{"compound": "Pt₂SSe₃", "space_group": "P2/m", "system": "2D form, N = 2 layers", "method": "PBEsol", "remark": "doubtful", "density of states within about 0.2 eV of the Fermi energy [states/eV per atom]": 0.161}
{"compound": "Ti₆C₅N", "space_group": "C2/m", "system": "(010) surface, film thickness 4.5 Å", "method": "r2SCAN", "density of states within about 0.2 eV of the Fermi energy [states/eV per atom]": 0.465}
{"compound": "TaW₂", "space_group": "Fmmm", "system": "(001) surface, film thickness 6.8 Å", "method": "PW91", "density of states within about 0.2 eV of the Fermi energy [states/eV per atom]": 0.934}
{"compound": "Si3GeSn2", "space_group": "P3m1", "method": "PBE+D3", "remark": "doubtful", "density of states within about 0.2 eV of the Fermi energy [states/eV per atom]": 0.019}
{"compound": "rock-salt HfC", "space_group": "Fm-3m", "system": "(110) surface, film thickness 6.5 Å", "method": "PBE", "density of states within about 0.2 eV of the Fermi energy [states/eV per atom]": 0.261}
{"compound": "TiNb", "space_group": "I41/amd", "method": "PBE", "density of states within about 0.2 eV of the Fermi energy [states/eV per atom]": 1.645}
{"compound": "IrPtGe₂", "space_group": "Pmc2₁", "system": "(010) surface, film thickness 18.8 Å", "method": "PBE", "density of states within about 0.2 eV of the Fermi energy [states/eV per atom]": 0.199}
{"compound": "CoAg", "space_group": "P-6m2", "system": "(11-20) surface, 5.4 Å film", "method": "PBE", "remark": "doubtful", "density of states within about 0.2 eV of the Fermi energy [states/eV per atom]": 1.222}
{"compound": "alpha-TiPt", "method": "PBE", "density of states within about 0.2 eV of the Fermi energy [states/eV per atom]": 1.022, "mean Fermi velocity ⟨vF⟩ [10⁵ m/s]": 3.364}
{"compound": "orthorhombic NiGe", "space_group": "Pnma", "method": "LDA", "density of states within about 0.2 eV of the Fermi energy [states/eV per atom]": 0.277}
{"compound": "MoSeTe", "space_group": "Pnma", "system": "2D form, N = 3 layers", "method": "LDA", "remark": "doubtful", "density of states within about 0.2 eV of the Fermi energy [states/eV per atom]": 0.230}
{"compound": "CrMnAs₂", "system": "slab model of the (010) surface, ~12 Å thick, indexed on the ordered crystal's axes, outermost Cr replaced by V", "method": "PBEsol", "density of states within about 0.2 eV of the Fermi energy [states/eV per atom]": 0.879, "electron spin polarization in an energy window around EF [%]": 17.60}